According to EAM (force field), Co3Pt2Cu3 [P-4m2, no. 115] (+2.25% uniaxial strain along [001]) has a volume of 11.9 Å³/atom. According to r2SCAN, NaLaGe2O6 [I-42m, no. 121] (on the lattice of NaLaSn2O6) (remark: doubtful) has a hole effective mass (harmonic mean over directions) of 1.474 m_0. At the PBE level, HfZr2SiO8 [I-4, no. 82] (+1.5% shear strain between [001] and [100]) (remark: doubtful) shows an effective mass of electrons of 2.96 m_0. According to r2SCAN, GaAlNP [P3m1] has a bulk modulus of 115 GPa. At the LDA level, TaSnS2Te2 [P-6m2, no. 187] (remark: doubtful: it includes the strain energy of another functional's geometry) shows an E_f of -0.29 eV/atom. According to MACE-MPA-0+D3(BJ) (machine-learned potential), AlOCl [Pmmn, no. 59] (+2% uniaxial strain along [100]) (remark: without LO-TO splitting) has a highest Γ-point phonon frequency of 782 cm⁻¹. According to PBE, Mg6SeTe5 [P3m1] has a length of lattice vector a of 4.549 Å, a unit cell dimension c of 22.18 Å, a volumetric mass density of 3.605 g/cc, a mean nearest-neighbor separation of 2.755 Å, a shortest Mg–neighbor distance in the first coordination shell of 2.588 Å and a largest Mg–ligand distance in the first coordination shell of 2.824 Å. At the r2SCAN+D3(BJ) level, Ag3Cu3SnSb [Pmm2] (remark: doubtful: it includes the strain energy of another functional's geometry) shows an E_f of 0.12 eV/atom. According to CHGNet 0.3.0 (machine-learned potential), AuAg3In4 [P3m1, no. 156] (+1.6% uniaxial strain along [0001]) has a total energy per atom referenced to zero strain of 0.247 meV per atom and a tension-positive uniaxial stress of 0.222 GPa. At the LDA level, Na4SrSe2F2 [P4/mmm, no. 123] shows a calculated VBM–CBM gap of 1.18 eV. At the HSE06@PBE level, CdZnSnGeO6 [R3, no. 146] (+3.6% shear strain between [0001] and [1-100]) (remark: doubtful: differences from other cells or methods may come from unequal k-meshes, smearings or other settings) shows a calculated VBM–CBM gap of 3.18 eV. At the LDA level, CaCdAsCl [P-6m2] shows a calculated VBM–CBM gap of 0.00 eV. At the SCAN level, 4H-SiC [P63mc] (remark: doubtful: it includes the strain energy of another functional's geometry) shows a total energy with respect to the P3m1 structure of -0.90 meV per atom. At the rigid-ion Morse (force field) level, GeSi3O8 [P3, no. 143] (-2.4% biaxial strain in the (0001) plane) shows a total energy per atom referenced to zero strain of 6.557 meV per atom and an average in-plane normal stress (+ tensile, − compressive) of -1.900 GPa. At the PBEsol level, Mn2PCl [P3m1, no. 156] (spins alternating (0001) planes) (remark: doubtful) shows a length of lattice vector a of 2.997 Å, a volumetric mass density of 4.934 g/cc and a mean nearest-neighbor separation of 2.244 Å. At the PBE level, Cd2ZnTe3 [I-4m2, no. 119] shows a volume of 33.9 Å³/atom. According to LAK, Mg2SnHfO6 [R3, no. 146] (remark: doubtful: it includes the strain energy of another functional's geometry) has an E_f of -2.95 eV/atom. At the PBEsol level, LaGa2 [P6/mmm, no. 191] (+0.5% biaxial strain in the (0001) plane) shows a density of states within about 0.2 eV of the Fermi energy of 0.551 states/eV per atom, a ⟨vF⟩ of 4.610 10⁵ m/s, a total energy per atom referenced to zero strain of 0.590 meV per atom and an average in-plane normal stress (+ tensile, − compressive) of 0.880 GPa. According to PBE, PtCu3Al [R3m, no. 160] has an E_f of -0.12 eV/atom. According to LDA, HfTi3O8 [C222, no. 21] has a volume of 11.7 Å³/atom. At the CHGNet 0.3.0 (machine-learned potential) level, Ti5NbN6 [C2/m, no. 12] (+3% biaxial strain in the (001) plane, other dimensions held) shows a total energy per atom referenced to zero strain of 28.58 meV per atom and an average in-plane normal stress (+ tensile, − compressive) of 14.49 GPa. At the EAM (force field) level, Fe2Pt3Pd3 [P4mm, no. 99] (-1.5% biaxial strain in the (001) plane) shows a total energy per atom referenced to zero strain of 4.497 meV per atom and an average in-plane normal stress (+ tensile, − compressive) of -3.510 GPa. At the HSE06 level, WMoTe4 [P-6m2, no. 187] shows a calculated VBM–CBM gap of 1.11 eV. At the r2SCAN+rVV10 level, B6P5N [Cm, no. 8] (+4.5% shear strain between [100] and [010]) shows a hole effective mass (harmonic mean over directions) of 0.302 m_0.